1. amorphous In-Ga-Zn-O (In:Ga:Zn = 1:1:4), Zn atom (bonded to 4 O at 1.91 to 2.03 Å), melt-quench model no. 2, without defects: LAK on r2SCAN geometries (remark: such values missed their lab check; a learned potential made the glass) ⁶⁷Zn quadrupole coupling C_Q (eQV_zz/h) -21.6 MHz
2. amorphous In-Ga-Zn-O (In:Ga:Zn = 5:1:6), Zn atom (bonded to 4 O; 3.43 Å from the defect) at interstitial H (charge +1; as a hydroxyl; nearest metals Zn at 2.6 Å, In at 2.7 Å, In at 2.7 Å, In at 2.9 Å and Zn at 2.9 Å): DFT-r2SCAN (remark: such values missed their lab check; a learned potential made the glass) ⁶⁷Zn quadrupole coupling C_Q (eQV_zz/h) 7.1 MHz, η (EFG) 0.87
3. low-density amorphous InGaZnO4 (5.24 g/cm³), Zn atom (bonded to 3 O at 1.85 to 1.91 Å), melt-quench model no. 3, without defects: HSE06 on r2SCAN geometries (remark: such values missed their lab check; a learned potential made the glass) ⁶⁷Zn quadrupole coupling C_Q (eQV_zz/h) 54.4 MHz
4. amorphous oxide of Ga and Zn in the atomic ratio 1:2, Zn atom (bonded to 4 O at 1.92 to 2.00 Å), melt-quench model no. 2, without defects: DFT-r2SCAN (remark: such values missed their lab check; a learned potential made the glass) ⁶⁷Zn quadrupole coupling C_Q (eQV_zz/h) 16.8 MHz, η (EFG) 0.75
5. amorphous In-Ga-Zn-O (In:Ga:Zn = 5:1:3), Zn atom (neighbours O at 1.88, 1.97, 1.98 and 2.17 Å; nearest metal In at 2.90 Å; 3.97 Å from the defect) at interstitial H (charge +1; as a hydroxyl; nearest metals In at 2.5 Å, In at 2.5 Å, In at 3.0 Å, In at 3.0 Å and In at 3.0 Å): LAK on r2SCAN geometries (remark: such values missed their lab check; a learned potential made the glass) ⁶⁷Zn quadrupole coupling C_Q (eQV_zz/h) 47.0 MHz, η (EFG) 0.44
6. amorphous In-Ga-Zn oxide (In:Ga:Zn = 2:1:1), Zn atom (bonded to 4 O; 3.28 Å from the defect) at an O vacancy holding one H (charge +1; as H on metal; the missing O was bonded to 2 In and 2 Zn; nearest metals Zn at 2.0 Å, In at 2.2 Å, In at 2.2 Å, Zn at 2.5 Å and Zn at 3.5 Å): HSE06 on r2SCAN geometries (remark: such values missed their lab check; a learned potential made the glass) ⁶⁷Zn quadrupole coupling C_Q (eQV_zz/h) 14.2 MHz
7. amorphous oxide of Ga and Zn in the atomic ratio 2:1, Zn atom (bonded to 4 O at 1.91 to 2.11 Å), melt-quench model no. 2, without defects: DFT-r2SCAN (remark: such values missed their lab check; a learned potential made the glass) ⁶⁷Zn quadrupole coupling C_Q (eQV_zz/h) 21.1 MHz, η (EFG) 0.27
8. amorphous oxide of In and Zn in the atomic ratio 1:5, Zn atom (bonded to 3 O and 1 H; to 4 O without the defect; 1.76 Å from the defect) at an O vacancy holding one H (charge -1; as H on metal; the missing O was bonded to 4 Zn; nearest metals Zn at 1.8 Å, Zn at 1.9 Å, Zn at 2.4 Å, Zn at 2.6 Å and Zn at 3.2 Å): HSE06 on r2SCAN geometries (remark: such values missed their lab check; a learned potential made the glass; it may ionize in a larger cell; metals trap two of the electrons, and in HSE06 such forms are almost never as stable as charge +1) ⁶⁷Zn quadrupole coupling C_Q (eQV_zz/h) -14.2 MHz
9. amorphous In-Ga-Zn-O (In:Ga:Zn = 3:1:2), Zn atom (bonded to 4 O; 3.78 Å from the defect) at an O vacancy holding one H (charge +1; as H on metal; the missing O was bonded to 3 In and 1 Zn; nearest metals Zn at 1.7 Å, In at 2.2 Å, In at 2.5 Å, In at 2.6 Å and In at 3.4 Å): LAK on r2SCAN geometries (remark: such values missed their lab check; a learned potential made the glass; includes a lasting rearrangement of the glass) ⁶⁷Zn quadrupole coupling C_Q (eQV_zz/h) 30.4 MHz
10. amorphous Ga-Zn oxide (Ga:Zn = 1:5), Zn atom (bonded to 3 O and 1 H; to 4 O without the defect; 1.74 Å from the defect) at an O vacancy holding one H (charge -1; as H on metal; the missing O was bonded to 1 Ga and 2 Zn; nearest metals Zn at 1.8 Å, Zn at 2.1 Å, Zn at 2.7 Å, Zn at 2.7 Å and Ga at 2.9 Å): LAK on r2SCAN geometries (remark: such values missed their lab check; a learned potential made the glass; metals trap two of the electrons, and in HSE06 such forms are almost never as stable as charge +1) ⁶⁷Zn quadrupole coupling C_Q (eQV_zz/h) -23.1 MHz
11. amorphous oxide of In and Zn in the atomic ratio 1:1, Zn atom (bonded to 4 O at 1.87 to 2.05 Å), melt-quench model no. 1, without defects: HSE06 on r2SCAN geometries (remark: such values missed their lab check; a learned potential made the glass) ⁶⁷Zn quadrupole coupling C_Q (eQV_zz/h) -21.9 MHz
12. amorphous In-Ga-Zn-O (In:Ga:Zn = 1:1:2), Zn atom (bonded to 4 O; 3.29 Å from the defect) at interstitial H (charge +1; as a hydroxyl; nearest metals Zn at 2.3 Å, In at 2.6 Å, In at 2.8 Å, Ga at 2.8 Å and Zn at 3.3 Å): DFT-r2SCAN (remark: such values missed their lab check; a learned potential made the glass) ⁶⁷Zn quadrupole coupling C_Q (eQV_zz/h) 20.5 MHz, η (EFG) 0.87
13. amorphous In-Ga-Zn-O (In:Ga:Zn = 1:3:2), Zn atom (bonded to 4 O; 3.48 Å from the defect) (the lower in coupling of 2 such) at an O vacancy (charge 0; the missing O was bonded to 3 Ga; nearest metals Ga at 1.4 Å, Ga at 1.7 Å, Ga at 1.9 Å, Zn at 3.5 Å and Zn at 3.5 Å): HSE06 on r2SCAN geometries (remark: such values missed their lab check; a learned potential made the glass) ⁶⁷Zn quadrupole coupling C_Q (eQV_zz/h) 7.8 MHz
14. amorphous In-Ga-Zn oxide (In:Ga:Zn = 1:3:6), Zn atom (bonded to 4 O; 3.29 Å from the defect) at interstitial H (charge -1; as H on metal; nearest metals Ga at 1.6 Å, Zn at 1.9 Å, Zn at 2.6 Å, Ga at 2.7 Å and Ga at 3.1 Å): HSE06 on r2SCAN geometries (remark: such values missed their lab check; a learned potential made the glass; usually not the lowest form at this charge) ⁶⁷Zn quadrupole coupling C_Q (eQV_zz/h) 15.1 MHz
15. amorphous In-Ga-Zn-O (In:Ga:Zn = 2:1:2), Zn atom (bonded to 4 O; 3.87 Å from the defect) at interstitial H (charge +1; as a hydroxyl; nearest metals In at 2.5 Å, Ga at 2.7 Å, In at 2.7 Å, In at 2.9 Å and Ga at 2.9 Å): DFT-r2SCAN (remark: such values missed their lab check; a learned potential made the glass) ⁶⁷Zn quadrupole coupling C_Q (eQV_zz/h) 14.9 MHz, η (EFG) 0.86
16. amorphous In-Ga-Zn-O (In:Ga:Zn = 2:3:1), Zn atom (bonded to 3 O and 1 H; to 4 O without the defect; 1.74 Å from the defect) at interstitial H (charge -1; as H on metal; nearest metals Ga at 1.6 Å, Zn at 1.7 Å, Ga at 2.5 Å, Ga at 3.0 Å and In at 3.0 Å): DFT-r2SCAN (remark: such values missed their lab check; a learned potential made the glass; usually not the lowest form at this charge; includes a lasting rearrangement of the glass) ⁶⁷Zn quadrupole coupling C_Q (eQV_zz/h) 23.1 MHz, η (EFG) 0.56